Computed values

- reaction cyclo[C(CH(CH3)2)CHCHC(CH3)(O)CHCH]* → cymene* + O* on Ru(10-15), cymene: p-cymene: r²SCAN+rVV10//rev-vdW-DF2 (remark: not checked against measurements) reaction energy (each species adsorbed separately) -1.47 eV
- aqueous conversion of [WO(HO2)(H2O2)(O2)(OH)] (roughly pentagonal bipyramidal, singlet, ligand bound by 3 O and 2 OH, protonated at O and coordinated O ×2) to [WO(H2O2)(O2)2(H2O)] (pentagonal bipyramidal, singlet, ligand bound by 4 O and 1 OH, protonated at O and coordinated O), balanced by liquid water; ligand, in any protonation state: peroxide: r²SCAN-D4/SMD//B3LYP-D4 with no outer waters (remark: not checked against measurements) standard Gibbs energy change at 25 °C 7.0 kJ/mol
- aqueous-phase [Co(C2H4O7P2)(H2O)3]−, octahedral, quintet, ligand bound by 1 alcohol O and 2 phosphoryl O, protonated at phosphoryl O; ligand, in any protonation state: 1-hydroxyethane-1,1-diphosphonate: B3LYP-D4/C-PCM with no outer waters (remark: a ligand is largely a radical, so the oxidation state is only formal) highest harmonic wavenumber 3829 cm-1
- ZnInGaO4 (space group R3m), Sb on Zn's site, ordered model, charge +1, no free-carrier scattering, averaged over directions: HSE06 (partly with r²SCAN force constants) + T-matrix and Boltzmann transport (remark: the same calculation in r2SCAN missed its lab check on dopants that give free carriers; the defect's scattering is probably a little low; the real, disordered material conducts heat much less well) threshold defect concentration (lowering the lattice thermal conductivity at 300 K by 10%) 3.8e+18 cm⁻³, threshold defect concentration (lowering the lattice thermal conductivity at 300 K by 50%) 1e+20 cm⁻³
- layered hexagonal Al0.75Sc0.25N (layers constrained to be planar) doped with 12.5% Ca on the cation sublattice and charge-compensated by 4.17% vacancies on the N sublattice, stress-free, one quasi-random Al30Sc12Ca6N46 cell: r²SCAN+rVV10 (remark: an electronic state is unsure) volume per cation site 22.76 Å³, c/a ratio 1.240
- CoSi2 (space group Fm-3m), free-standing 0.46 nm diameter [110] nanowire, 5 atoms per repeat, as Co2Si3: PBEsol on rescaled r²SCAN geometries (remark: not checked against measurements) excess energy over the bulk crystal (0 K, surplus atoms referred to Co metal) 1.561 eV/atom, excess energy per nominal surface area (0 K, surplus atoms referred to Co metal) 2.30 J/m²
- gaseous Al(OSiH3)⁺, doublet, cation of: (siloxo)aluminium: ωB97X-D3(BJ) Al-O distance 1.612 Å
- titanium disilicide (TiSi2) (space group Fddd), unsupported nanowire of diameter 0.75 nm with its axis along [100], made, with a the shortest axis and c the longest, 15 atoms per repeat, as Ti5Si10: PBEsol on rescaled r²SCAN geometries (remark: this method missed its lab check on elements' work functions; partly reconstructed from the ideal cut) work function 4.39 eV
- dissociative attachment process e + SbCl5 → Cl + SbCl4⁻ in the gas phase: B2GP-PLYP-D3(BJ)//ωB97X-D3(BJ) (remark: not checked against measurements) thermochemical threshold energy at 0 K -2.09 eV
- freestanding (0001)-oriented film of wurtzite ZnO (P63mc, 6 cation layers thick), 2×2 cell, with 2 × (F⁻ added on the positive face and H⁺ added on the negative face) per 36 Å² cell: r²SCAN on r²SCAN+rVV10 geometries (remark: not checked against measurements) surface energy (mean of both faces, relative to the crystal and free HF at 0 K) 0.32 J/m2, energy relative to the bulk wurtzite (P63mc) phase and free HF at 0 K 59.6 meV per cation
- Ta substituting for one Mo atom at a depth of 5.0 Å in Si-terminated tetragonal MoSi2(112): BEEF-vdW on rescaled rev-vdW-DF2 geometries (remark: the same calculation in rev-vdW-DF2 missed its lab check on pure metals) substitution energy (Ta taken from solid Ta, Mo returned to solid Mo) 0.56 eV
- zinc-blende GeSi (space group F-43m), Zr on Si's site, ordered model, neutral, Zr relaxed off the site, 1e20 defects/cm³: r²SCAN + T-matrix and Boltzmann transport (remark: this method missed its lab check; the real, disordered material conducts heat much less well) lattice thermal conductivity at 200 K 47.7 W/(m K), lattice thermal conductivity at 400 K 28.7 W/(m K), lattice thermal conductivity at 600 K 22.2 W/(m K)
- 3C-SiC (F-43m) with Sn on 0.926% of the C sites (4.5×10²⁰ cm⁻³), periodic array of neutral dopants, at the undoped r2SCAN lattice, no spin-orbit coupling: r2SCAN meta-GGA (remark: not checked against measurements) shift of the valence band edge on doping (aligned at the host's cores) -0.082 eV, spectral weight kept by the valence band edge 84 %, share of the valence band edge on Sn 1.3 %, shift of the conduction band edge on doping (aligned at the host's cores) -0.010 eV, spectral weight kept by the conduction band edge 98 %, share of the conduction band edge on Sn 1.2 %
- Mg/Zr co-substituted AlN in the layered hexagonal phase, kept flat, with cation-site fractions of 8.33% and 8.33%, respectively, stress-free, one quasi-random Al40Mg4Zr4N48 cell: r²SCAN+rVV10 mean Bader charge of Al 2.52 e, mean Bader charge of Mg 1.71 e, mean Bader charge of Zr 2.32 e, mean Bader charge of N -2.44 e
- the reaction C6H6* → CHCHCHCHCHCH* on Rh(111): optB88-vdW//rev-vdW-DF2 (remark: the same calculation in rev-vdW-DF2 missed its lab check) activation barrier from the adsorbed reactant 1.52 eV, energy of the transition state relative to the gas-phase reactant -0.69 eV
- ZnF2(110), reaction Zn* + F* + H2(g) → ZnH* + HF(g) at a top Zn atom (originally bonded to 5 F), 1.65 nm² cell: HSE06-D3(BJ)//r²SCAN+rVV10 (remark: not checked against measurements; a state may be metastable) reaction energy of the ligand's uptake 1.15 eV
- Sc(CH3NCH2)(N(CH3)2)2 on the Al/Sc-terminated Al3Sc(111) surface: rev-vdW-DF2 net Bader charge on the adsorbate -1.15 e, work function change on adsorption (one adsorbate per 2.03 nm²) -0.66 eV, highest harmonic wavenumber of the adsorbate 2983 cm-1
- Ga-Zn-O in the amorphous phase (Ga:Zn at. ratio 1:5), O atom (neighbours Zn at 1.98 Å (which has 4 O), Zn at 1.99 Å (4 O), Zn at 2.13 Å (4 O), Zn at 2.15 Å (4 O); H at 2.27 Å; 2.27 Å from the defect) at interstitial H (charge 0; as H on metal; nearest metals Zn at 1.7 Å, Zn at 1.8 Å, Zn at 2.4 Å, Zn at 2.7 Å and Zn at 3.4 Å): LAK on r²SCAN geometries (remark: a learned potential made the glass; the structure isn't a minimum in HSE06; this form is never the stable one in HSE06) net s spin on the atom (in its PAW sphere) 0.005 electrons, net p spin on the atom (in its PAW sphere) 0.121 electrons
- isolated neutral Nb–Tc diatomic system, lowest electronic state found, relative to the separate atoms: scalar-relativistic MP2 (remark: not checked against measurements; less sure, as one determinant describes the pair poorly; far from CCSD(T), as second order isn't enough) interaction energy (1.4 Å apart) 12.30 eV, interaction energy (1.5 Å apart) 2.119 eV, interaction energy (1.6 Å apart) -4.279 eV, interaction energy (1.8 Å apart) -10.33 eV
- alpha-gallium sesquioxide (space group R-3c), phosphorus-on-gallium substitution, charge +2, no free-carrier scattering, 1e20 defects/cm³, 300 K, relaxation-time approximation: PBEsol (partly with r²SCAN force constants) + T-matrix and Boltzmann transport (remark: the same calculation in r2SCAN missed its lab check on dopants that give free carriers; the defect's scattering is probably a little low) phonon frequency (below which 50% of the heat is carried) 2.4 THz, phonon mean free path (below which 50% of the heat is carried) 66 nm
- perovskite SrTiO3 with 4 Ca for Sr in 8 formula units, one quasi-random cell, (001) film clamped to the lattice of SrRuO3, space group Pm, pseudocubic axes a ≤ b: r²SCAN+rVV10 (remark: not checked against measurements; the perovskite cell's tilts and polarity may come from its cation order; for one orientation of the dopants) mean bond angle at the anions that join octahedra 161.0 degrees
- In2O3 with an amorphous structure, In atom (bonded to 4 O and 1 H; to 4 O without the defect; 2.20 Å from the defect) at an O vacancy holding one H (charge +1; as H on metal; the missing O was bonded to 3 In; nearest metals In at 2.2 Å, In at 2.2 Å, In at 2.3 Å, In at 3.8 Å and In at 3.8 Å): HSE06 on r²SCAN geometries (remark: such values missed their lab check, which had only other elements; a learned potential made the glass) quadrupole coupling C_Q of ¹¹⁵In -258 MHz
- the aqueous cleavage of the Si-N bond of Si(NHSiH3)2F-NHSiH3 (a cluster model of silicon nitride) by H3PO4, 3 further explicit waters, etchant at 1 mol/L, associative path: ωB97M-V/SMD//B3LYP-D4 (remark: this method missed its lab check) electronic energy of the third transition state relative to the separated reactants (Si-N breaks) -49.3 kJ/mol, electronic energy of the product complex relative to the separated reactants -99.1 kJ/mol
- (0001) face of beta-Si3N4 bearing 6.0 NH2 and 6.0 NH species per square nanometre, C atom (in C12H30HfN3; bonded to 2 H, N and C; one of 6 alike) of the adsorbed product of the step N-H* + Hf(NEt2)4 → N-Hf(NEt2)3* + HNEt2, coverage 0.67 per nm²: r²SCAN ΔSCF on r²SCAN+rVV10 geometries (remark: its lab check passed, but had no case like this; the product may have lower forms) core-level C 1s binding energy (from the vacuum level of the adsorbate-free surface, calibrated to one measured line) 289.40 eV
- baddeleyite-type hafnium(IV) oxide, fluorine-fluorine pair (F_{O}–F_{i}), charge -1, spin 1/2, on the O site with 3 Hf at a mean 2.08 Å, about C1 symmetry, nucleus: Hf with 7 O at 2.07 to 2.30 Å, 3.27 Å from the atom with the most spin: HSE06 hybrid DFT net spin on the atom (in its Voronoi cell) 0.180 electrons, net s spin on the atom (in its PAW sphere) 0.001 electrons, net p spin on the atom (in its PAW sphere) 0.002 electrons, net d spin on the atom (in its PAW sphere) 0.153 electrons
- O_N at the 180° domain wall parallel to (10-10) in hexagonal wurtzite GaN, the zigzag inversion boundary IDB*, charge +1, one defect per 99 Å² of wall: PBEsol on r²SCAN+rVV10 geometries (remark: not checked against measurements; uncorrected for its images' field, which can attract the wall) binding energy to the wall (positive if they attract) 0.189 eV, size of its energy difference between the two domains 0.000 eV
- Rh + C2H4 dissociation channel of the isolated Rh(C2H4) molecule: ωB97M-V//ωB97X-D3(BJ) (remark: not checked against measurements; a ground state's spin is unsure; an atom's spin-orbit lowering may be too small) bond dissociation energy at 0 K 1.83 eV
- adsorbed CH3N on Ni–Si-terminated NiSi(010) (lattice constants ordered b < a < c): rev-vdW-DF2 (remark: this method missed its lab check) formation energy (against CH4(g), NH3(g) and H2(g)) -0.03 eV
- amorphous In-Zn oxide (In:Zn = 1:3), H atom (of a hydroxyl; nearest O at 1.011 and 1.59 Å; its O has Zn at 1.97 Å (which has 5 O), In at 2.10 Å (6 O)) at interstitial H (charge +1; as a hydroxyl; nearest metals Zn at 2.3 Å, In at 2.5 Å, Zn at 2.7 Å, Zn at 2.7 Å and Zn at 2.8 Å): HSE06 on r²SCAN geometries (remark: such values missed their lab check, which had only other elements; a learned potential made the glass; includes a lasting rearrangement of the glass) quadrupole coupling C_Q of ²H 0.168 MHz, field-gradient asymmetry η 0.06
- breaking of the W-O bond in a cluster model of WO3, WO2(OH)-OWO2OH, on reaction with OH⁻ in the aqueous phase, 4 further explicit waters, etchant at 1 mol/L, hydrolysis: r²SCAN-D4/SMD//B3LYP-D4 (remark: this method missed its lab check; includes the metal's uptake of water; the metal may hold too few waters; forms with a further bridge, which can be much lower, were left out) Gibbs energy of the reactant complex relative to the separated reactants (25 °C) -131.1 kJ/mol, Gibbs energy of the transition state relative to the separated reactants (W-O breaks, 25 °C) -90.5 kJ/mol, Gibbs energy of the product complex relative to the separated reactants (25 °C) -102.3 kJ/mol
- In-Zn-O in the amorphous phase (In:Zn at. ratio 5:1), In atom (bonded to 5 O; to 6 O without the defect; 3.93 Å from the defect) at interstitial H (charge -1; as a hydroxyl; nearest metals In at 2.5 Å, In at 2.6 Å, In at 2.6 Å, In at 2.7 Å and In at 3.0 Å): r2SCAN meta-GGA (remark: such values missed their lab check, which had only other elements; a learned potential made the glass; it may ionize in a larger cell; metals trap two of the electrons, and in HSE06 such forms are almost never as stable as charge +1; includes a lasting rearrangement of the glass) quadrupole coupling C_Q of ¹¹⁵In 262 MHz, field-gradient asymmetry η 0.73
- amorphous SiO2 containing one OH for every six silicon atoms (simulated as Si36O75H6), one He atom, at one cell's bottleneck, in a ring of 9 Si and 9 O atoms, centred 2.05 Å from the nearest atom of the undisturbed glass, closest contact He to O 2.33 Å: rev-vdW-DF2 on r²SCAN+rVV10 geometries (remark: not checked against measurements; the glass is a bond-switching model) barrier to permeation (highest point of the easiest path through the glass, relative to the free gas) 0.32 eV, barrier to diffusion (highest point of the easiest path through the glass, relative to the lowest site) 0.38 eV